When CF-type calcium monoaluminate is calculated with HSE06, the formation energy is -3.12 eV/atom. Experiment gives CaAl2O4 (monoclinic, P21/c) a formation enthalpy of -2323 kJ/mol.
When sodalite-type LaB3C3 is calculated with r²SCAN, the formation energy is -0.13 eV/atom.
We ran r²SCAN on rhombohedral SrLi4N2 [R-3m] and found that its formation energy is -0.48 eV/atom.
When BaRh2Be2 [I4/mmm] is calculated with r²SCAN, the formation energy is -0.19 eV/atom.
We ran GGA-PBE on tetragonal TlLi2S2 [I4/mmm] and found that its formation energy is -0.71 eV/atom.
When cubic BiLiS2 [Fd-3m] is calculated with GGA-PBE, the formation energy is -0.75 eV/atom.
We ran r²SCAN+U on rhombohedral TiMn2MgO6 [R3] and found that its formation energy is -2.60 eV/atom.
We ran r²SCAN on monoclinic Ir2GeSi [P21/m] and found that its formation energy is -0.53 eV/atom.
We ran r²SCAN+rVV10 on tetragonal Bi2MnTi4 [I4/mcm] and found that its formation energy is -0.31 eV/atom.
When rhombohedral Nb3Ti3Sb2 [R32] is calculated with GGA-PBE, the formation energy is -0.34 eV/atom.
When monoclinic Ca5Li2B2N6 [P2/m] is calculated with r²SCAN, the formation energy is -1.11 eV/atom.
When tetragonal In3Ca2 [P4/mbm] is calculated with r²SCAN, the formation energy is -0.49 eV/atom.
When rhombohedral Hg8Au [R-3m] is calculated with r²SCAN, the formation energy is 0.02 eV/atom.
When monoclinic HfMgY2S6 [P21/c] is calculated with r²SCAN, the formation energy is -2.07 eV/atom.
We ran r²SCAN on NaZnSn2 [C2221] and found that its formation energy is -0.10 eV/atom.
When Li5Al3Mo2O10 [C2/m] is calculated with r²SCAN+U, the formation energy is -2.60 eV/atom.